At the r2SCAN level, MgAlSiAs3 (space group C2221) shows a volume per atom of 23.2 Å³/atom.

According to r2SCAN+rVV10, MgGe4Se5 (space group R-3m) has a volume per atom of 21.8 Å³/atom.

According to r2SCAN+rVV10, K2BaMo2O8 (space group R-3m) has a volume per atom of 16.6 Å³/atom.

At the HSE06+D3 level, ZnAl2Se3 (space group P3m1) shows a volume per atom of 23.1 Å³/atom.

According to r2SCAN+rVV10, AgCu2TaSe4 (space group P-42m) has a volume per atom of 24.2 Å³/atom.

According to r2SCAN, Bi2Nb8O7 (space group I4/mmm) has a volume per atom of 16.2 Å³/atom.

According to r2SCAN, Sc2TiO5 (space group Cm) has a volume per atom of 12.8 Å³/atom.

According to r2SCAN+U+rVV10, MoF4 (space group I4/mmm) has a volume per atom of 12.5 Å³/atom.